First-principles data

When Li on C's site in 4H-SiC (space group P63mc) (4H polytype, quasi-cubic (k) C site, charge +3, Li relaxed off the site, like an interstitial beside a vacancy, no free-carrier scattering, 1e20 defects/cm³, averaged over directions) is calculated with PBEsol (partly with r2SCAN force constants) + T-matrix and Boltzmann transport (remark: the same calculation in r2SCAN missed its lab check on dopants that give free carriers; the defect's scattering is probably a little low; from a small supercell, whose images affect the defect strongly), the reduction of the lattice thermal conductivity at 300 K is 64 % and the added thermal resistivity at 300 K is 4.1 m K/kW. When the Ta_Al defect in AlN (neutral defect with 2 unpaired electrons, concentration 1 × 10²⁰ cm⁻³, directionally averaged) is calculated with r2SCAN + T-matrix and Boltzmann transport (remark: this method missed its lab check; leaves out scattering by the defect's spin or reorientation), the reduction of the lattice thermal conductivity at 300 K is 70 % and the added thermal resistivity at 300 K is 6.7 m K/kW. When Be on Al's site in zinc-blende AlAs (space group F-43m) (charge -1, no free-carrier scattering, 1e20 defects/cm³) is calculated with PBEsol (partly with r2SCAN force constants) + T-matrix and Boltzmann transport (remark: the same calculation in r2SCAN missed its lab check on dopants that give free carriers; the defect's scattering is probably a little low), the reduction of the lattice thermal conductivity at 300 K is 19 % and the added thermal resistivity at 300 K is 3.4 m K/kW. We ran r2SCAN + T-matrix and Boltzmann transport on K on Mg's site in MgO (space group Fm-3m) (charge -1, no free-carrier scattering, 1e20 defects/cm³) (remark: this method missed its lab check on dopants that give free carriers; the defect's scattering is probably a little low) and found that its reduction of the lattice thermal conductivity at 300 K is 21 % and its added thermal resistivity at 300 K is 5.0 m K/kW. We ran HSE06 (partly with r2SCAN force constants) + T-matrix and Boltzmann transport on Ce on Al's site in α-Al2O3 (space group R-3c) (charge +1, no free-carrier scattering, 1e20 defects/cm³, averaged over directions) (remark: the same calculation in r2SCAN missed its lab check on dopants that give free carriers; the defect's scattering is probably a little low; may not be converged in the phonon mesh) and found that its reduction of the lattice thermal conductivity at 300 K is 34 % and its added thermal resistivity at 300 K is 14 m K/kW. We ran HSE06 (partly with r2SCAN force constants) + T-matrix and Boltzmann transport on the F_O defect in monoclinic Ga2O3 (O site (CN = 3, two octahedral Ga neighbors), defect charge +1, defect density 1e20 cm^-3, carrier scattering of phonons excluded, mean over crystal directions) (remark: the same calculation in r2SCAN missed its lab check on dopants that give free carriers; the defect's scattering is probably a little low; probably a little high, from the phonon mesh) and found that its reduction of the lattice thermal conductivity at 300 K is 5.4 % and its added thermal resistivity at 300 K is 3.5 m K/kW. When the W_Ga defect in GaN (+3 charge state, 1 × 10²⁰ defects per cm³, excluding scattering by free carriers, isotropic average) is calculated with PBEsol (partly with r2SCAN force constants) + T-matrix and Boltzmann transport (remark: the same calculation in r2SCAN missed its lab check on dopants that give free carriers; the defect's scattering is probably a little low; from a small supercell, whose images affect the defect strongly), the reduction of the lattice thermal conductivity at 300 K is 63 % and the added thermal resistivity at 300 K is 7.5 m K/kW. We ran r2SCAN + T-matrix and Boltzmann transport on the Li_i defect in AsGa (charge state +1, free-carrier scattering neglected, defect concentration 1 × 10²⁰ cm⁻³) (remark: this method missed its lab check on dopants that give free carriers; the defect's scattering is probably a little low) and found that its reduction of the lattice thermal conductivity at 300 K is 16 % and its added thermal resistivity at 300 K is 4.6 m K/kW. We ran r2SCAN + T-matrix and Boltzmann transport on Mo on In's site in zinc-blende InP (space group F-43m) (charge +1, 2 unpaired electrons, no free-carrier scattering, 1e20 defects/cm³) (remark: this method missed its lab check on dopants that give free carriers; the defect's scattering is probably a little low; leaves out scattering by the defect's spin or reorientation) and found that its reduction of the lattice thermal conductivity at 300 K is 43 % and its added thermal resistivity at 300 K is 12 m K/kW. We ran HSE06 (partly with r2SCAN force constants) + T-matrix and Boltzmann transport on the Pt_C defect in cubic C (space group No. 227) (defect charge +1, spin moment 1 μB, 1×10²⁰ defects per cm³, phonon-electron scattering not included) (remark: the same calculation in r2SCAN missed its lab check on dopants that give free carriers; leaves out scattering by the defect's spin or reorientation; rough, as its electronic state depends on the k-points; the force constants are rough) and found that its reduction of the lattice thermal conductivity at 300 K is 86 % and its added thermal resistivity at 300 K is 2.4 m K/kW. We ran HSE06 (partly with r2SCAN force constants) + T-matrix and Boltzmann transport on the Si_Ge defect in Ge (charge q = 0, n_def = 1×10²⁰ cm⁻³) (remark: the same calculation in r2SCAN missed its lab check) and found that its reduction of the lattice thermal conductivity at 300 K is 12 % and its added thermal resistivity at 300 K is 2.0 m K/kW. When Mg on Ga's site in ZnInGaO4 (space group R3m) (ordered model, charge -1, no free-carrier scattering, 1e20 defects/cm³, averaged over directions) is calculated with r2SCAN + T-matrix and Boltzmann transport (remark: this method missed its lab check on dopants that give free carriers; the defect's scattering is probably a little low; the real, disordered material conducts heat much less well; probably a little high, from the phonon mesh), the reduction of the lattice thermal conductivity at 300 K is 4.1 % and the added thermal resistivity at 300 K is 1.7 m K/kW. We ran PBEsol (partly with r2SCAN force constants) + T-matrix and Boltzmann transport on the N_O defect in rutile GeO2 (charge q = 0, spin moment 1 μB, n_def = 1×10²⁰ cm⁻³, orientationally averaged) (remark: the same calculation in r2SCAN missed its lab check; leaves out scattering by the defect's spin or reorientation) and found that its reduction of the lattice thermal conductivity at 300 K is 3.4 % and its added thermal resistivity at 300 K is 0.79 m K/kW. We ran r2SCAN + T-matrix and Boltzmann transport on the C_Zn defect in OZn (charge state +2, off-center C, free-carrier scattering neglected, defect concentration 1×10²⁰ cm⁻³, directionally averaged) (remark: this method missed its lab check on dopants that give free carriers; the defect's scattering is probably a little low; rough, as an atom is too loosely held to be harmonic) and found that its reduction of the lattice thermal conductivity at 300 K is 67 % and its added thermal resistivity at 300 K is 42 m K/kW. When the N_Si defect in Si (charge state +1, free-carrier scattering neglected, defect concentration 1 × 10²⁰ cm⁻³) is calculated with r2SCAN + T-matrix and Boltzmann transport (remark: this method missed its lab check on dopants that give free carriers), the reduction of the lattice thermal conductivity at 300 K is 26 % and the added thermal resistivity at 300 K is 2.1 m K/kW. We ran HSE06 (partly with r2SCAN force constants) + T-matrix and Boltzmann transport on B on Zn's site in zinc-blende ZnSe (charge +1, no free-carrier scattering, 1e20 defects/cm³) (remark: the same calculation in r2SCAN missed its lab check on dopants that give free carriers; the defect's scattering is probably a little low) and found that its reduction of the lattice thermal conductivity at 300 K is 22 % and its added thermal resistivity at 300 K is 16 m K/kW. We ran PBEsol (partly with r2SCAN force constants) + T-matrix and Boltzmann transport on the P_i defect in zinc-blende GeSi (space group No. 216) (ordered model, q = +1, n_def = 1×10²⁰ cm⁻³, without phonon-carrier scattering) (remark: the same calculation in r2SCAN missed its lab check on dopants that give free carriers; from a small supercell, whose images affect the defect strongly; the real, disordered material conducts heat much less well; the force constants are rough) and found that its reduction of the lattice thermal conductivity at 300 K is 55 % and its added thermal resistivity at 300 K is 11 m K/kW.